AM05 run on CdHgZn6Te3Se5 (Cm) (remark: doubtful: it includes the strain energy of another functional's geometry) finished: CdHgZn₆Te₈–CdHgZn₆Se₈ mixing energy (Cm endmembers as reference) = 22.52 meV atom⁻¹